## Nb2Rh9Zn (space group P4/mmm), neutral Nb-on-Zn antisite, 48-atom cell
N12 results
average DOS within approximately ±0.4 eV of the Fermi level: 0.839 states/eV per atom

## monoclinic C1 Hf4 N5 Zr2 (space group C2/m), neutral C antisite on the N site (C_N) (site 3 of 3), 36-atom host supercell
GGA-PBEsol results
average DOS within approximately ±0.4 eV of the Fermi level: 0.272 states/eV per atom

## Zr2PtGe2 (space group P4/mbm)
revTPSS results
remark: doubtful: the average over energy may be far from the value at the Fermi level itself, and can even change the other way
average DOS within approximately ±0.4 eV of the Fermi level: 0.479 states/eV per atom

## tetragonal Al1 Pt4 Sc2 Si3 (space group P-4m2)
r²SCAN results
average DOS within approximately ±0.4 eV of the Fermi level: 0.486 states/eV per atom

## tetragonal C1 Co1 La2 Pd1 (space group P4/mmm), Pd-site Ag (Ag_Pd), sublattice concentration 1/6
r²SCAN results
average DOS within approximately ±0.4 eV of the Fermi level: 0.514 states/eV per atom

## hexagonal Ga1 Mg1 Pd1 (space group P-6m2)
optB88-vdW results
remark: doubtful
average DOS within approximately ±0.4 eV of the Fermi level: 0.327 states/eV per atom

## rhombohedral Ag1 In1 Pd2 Sc4 (space group R-3m), neutral H at an interstitial site (H_i), 32-atom host supercell
r2SCAN+D3(BJ)-ATM+SOC results
average DOS within approximately ±0.4 eV of the Fermi level: 0.679 states/eV per atom

## HgSnBi2 (space group Fm-3m), Al substituting for Sn, 1 in 8
HSE results
average DOS within approximately ±0.4 eV of the Fermi level: 0.547 states/eV per atom

## β-Ti3Au (space group Pm-3n)
HSE results
average DOS within approximately ±0.4 eV of the Fermi level: 0.655 states/eV per atom

## orthorhombic C1 V3 (space group Cmcm), vanadium-site Cr (Cr_V) (15-fold site), sublattice concentration 1/18
HSE results
average DOS within approximately ±0.4 eV of the Fermi level: 0.337 states/eV per atom

## cubic Hf6 N1 Zr2 (space group Fm-3m)
LDA results
average DOS within approximately ±0.4 eV of the Fermi level: 1.091 states/eV per atom

## trigonal Fe2 Si3 (space group P-3m1), Fe-site Ru (Ru_Fe), sublattice concentration 1/18
r2SCAN+rVV10 results
average DOS within approximately ±0.4 eV of the Fermi level: 0.576 states/eV per atom